DFT results

1. Al on Ga's site with added F near the interface of amorphous SiO2 on amorphous InGaZnO4 (model 2), 4.1 Å into the amorphous InGaZnO4 from interface 1: HISS (remark: one site in one model; shallow levels aren't counted; includes a wider rearrangement of the stack) most stable defect charge state with the Fermi energy at the amorphous InGaZnO4 valence-band edge 1 e, stable charge q with the Fermi energy at the amorphous InGaZnO4 conduction-band edge -1 e
2. V_O–S complex near the a-Al2O3/a-InGaZnO4 interface, 0.7 Å into the amorphous InGaZnO4 from interface 2: TASK (remark: one site in one model; shallow levels aren't counted; includes a wider rearrangement of the stack) most stable defect charge state with the Fermi energy at the amorphous InGaZnO4 valence-band edge 4 e, stable charge q with the Fermi energy at the amorphous InGaZnO4 conduction-band edge 0.00 e